Computed values

At the DD-PBE0 on HSE06 geometries level, Ta on the Zr site neighboring Sr on the Zr site in monoclinic O2Zr (charge 0, spin 1/2, about C1 symmetry, nucleus: O with 2 Zr at 2.04 to 2.10 Å, 1 O at 2.09 Å and 1 Sr at 2.38 Å, with the most spin) (remark: this charge is never the stable one) shows a ¹⁷O Fermi contact term of -51.7 MHz, an anisotropic part b of the ¹⁷O hyperfine interaction (A∥ = a_iso + 2b) of -86.7 MHz, a ¹⁷O NQCC of -8.60 MHz and a ∫(ρ↑ − ρ↓) dV over the atom's Voronoi cell of 0.535 electrons.